{"compound": "Sb₂Se₂Te", "system": "2D sheet, under an in-plane biaxial strain of +3%", "method": "LDA", "remark": "without LO-TO splitting", "highest phonon wavenumber at q = 0 (without LO–TO splitting) [cm^-1]": 184}
{"compound": "ordered K₀.₅Li₀.₅Te", "space_group": "No. 194", "system": "at 1.5 GPa", "method": "r2SCAN", "remark": "without LO-TO splitting", "highest phonon wavenumber at q = 0 (without LO–TO splitting) [cm^-1]": 209}
{"compound": "AgP2BiTe6", "system": "sheet", "method": "PBE", "remark": "without LO-TO splitting", "highest phonon wavenumber at q = 0 (without LO–TO splitting) [cm^-1]": 356}
{"compound": "Ca2AlTaO6", "space_group": "P4/mmm", "system": "on the lattice of Pb2AlTaO6", "method": "PBE", "remark": "without LO-TO splitting", "highest phonon wavenumber at q = 0 (without LO–TO splitting) [cm^-1]": 732}
{"compound": "ordered TiSi₀.₈₇₅Ge₀.₁₂₅", "space_group": "No. 10", "method": "PET-OMAD-S (machine-learned potential)", "remark": "doubtful; without LO-TO splitting", "highest phonon wavenumber at q = 0 (without LO–TO splitting) [cm^-1]": 375}
{"compound": "ZrGeSiN4", "space_group": "I212121", "method": "PET-OMAD-S (machine-learned potential)", "remark": "without LO-TO splitting", "highest phonon wavenumber at q = 0 (without LO–TO splitting) [cm^-1]": 843}
{"compound": "Si₁₁Sn", "space_group": "No. 8", "method": "MACE-MPA-0 (machine-learned potential)", "remark": "without LO-TO splitting", "highest phonon wavenumber at q = 0 (without LO–TO splitting) [cm^-1]": 438}
{"compound": "CuTi", "space_group": "No. 187", "method": "PBEsol", "remark": "without LO-TO splitting", "highest phonon wavenumber at q = 0 (without LO–TO splitting) [cm^-1]": 251}
{"compound": "AlGa3P3N", "space_group": "R3m", "method": "GFN1-xTB (tight binding)", "remark": "without LO-TO splitting", "highest phonon wavenumber at q = 0 (without LO–TO splitting) [cm^-1]": 384}
{"compound": "As₂Nb₃V₃", "space_group": "No. 155", "method": "PBE", "remark": "without LO-TO splitting", "highest phonon wavenumber at q = 0 (without LO–TO splitting) [cm^-1]": 282}
{"compound": "ordered Sn₀.₅Ge₀.₅", "space_group": "No. 186", "method": "PET-MAD-S 1.6 (machine-learned potential)", "remark": "without LO-TO splitting", "highest phonon wavenumber at q = 0 (without LO–TO splitting) [cm^-1]": 235}
{"compound": "ordered Ga₀.₂₅Al₀.₇₅As", "space_group": "No. 38", "method": "PBE", "remark": "without LO-TO splitting", "highest phonon wavenumber at q = 0 (without LO–TO splitting) [cm^-1]": 371}